Q: What does optB88-vdW give for Sn_Si in Pd4Si (Fdd2, no. 43) (1 in 6)?
A: The DOS within ~0.4 eV of EF is 0.486 states/eV per atom.

Q: What does r2SCAN+SOC give for Cd_Au (6-fold site) in Ni2AuIn2 (P3m1, no. 156) (1 in 6)?
A: The DOS within ~0.4 eV of EF is 0.528 states/eV per atom.

Q: What does HISS give for La2Ni2Ga (C2/c, no. 15)?
A: The DOS within ~0.4 eV of EF is 0.495 states/eV per atom.

Task: estimate the r²SCAN result for In_Si in Y4SiAsS2 (P2/m, no. 10) (1 in 4).
Answer: DOS within ~0.4 eV of EF 0.249 states/eV per atom

Task: estimate the rMS-RPBEl result for V_Li[0] (site 2 of 2) in Li2MgIrO4 (P2/m, no. 10) (32-atom cell).
Answer: DOS within ~0.4 eV of EF 0.339 states/eV per atom, spin polarisation in the vicinity of the Fermi level -56.60 %, total magnetic moment per cell 4.792 Bohr magnetons and maximum site-projected spin moment 0.712 Bohr magnetons

Q: What does AM05 give for Pt7Cu (Fm-3m, no. 225)?
A: The DOS within ~0.4 eV of EF is 1.177 states/eV per atom.

Q: What does MS-B86bl give for Mg2ScTiRh2Pt2 (P-42m)?
A: The DOS within ~0.4 eV of EF is 0.500 states/eV per atom.

Q: What does MS1 give for Zr substituting for Hf (site 3 of 3) in Hf5TaC4N2 (P-3m1) (1 in 15)?
A: The DOS within ~0.4 eV of EF is 0.180 states/eV per atom.

Task: estimate the GGA-PBEsol result for V_In[0] (next to 3 Ag, 3 Au and 6 In) in Au3Ag7In2 (P3m1, no. 156) (48-atom cell).
Answer: DOS within ~0.4 eV of EF 0.295 states/eV per atom

Task: estimate the r2SCAN+D3(BJ) result for P_S (site 1 of 7) in Mo2V2S7Se (P1, no. 1) (1 in 14).
Answer: DOS within ~0.4 eV of EF 0.427 states/eV per atom

Task: estimate the r²SCAN result for SrRhZnIn (R3m, no. 160) (remark: doubtful: the average over energy may be far from the value at the Fermi level itself, and can even change the other way).
Answer: DOS within ~0.4 eV of EF 0.516 states/eV per atom

Task: estimate the r²SCAN result for Co5Pt6Ni (Immm, no. 71).
Answer: DOS within ~0.4 eV of EF 0.828 states/eV per atom, spin polarisation in the vicinity of the Fermi level -61.44 % and maximum site-projected spin moment 2.131 Bohr magnetons

Task: estimate the GGA-PBEsol result for YPb3 (Pm-3m).
Answer: DOS within ~0.4 eV of EF 0.543 states/eV per atom

Task: estimate the r2SCAN+SOC result for Ta7Nb9 (Pm-3m, no. 221).
Answer: DOS within ~0.4 eV of EF 1.385 states/eV per atom

Task: estimate the TM result for V_Au[0] in Ti4AuAg (P4/mmm, no. 123) (24-atom cell).
Answer: DOS within ~0.4 eV of EF 0.821 states/eV per atom

Q: What does r²SCAN give for Li_Nb in Heusler NbRu2Al (25% Li)?
A: The DOS within ~0.4 eV of EF is 0.583 states/eV per atom.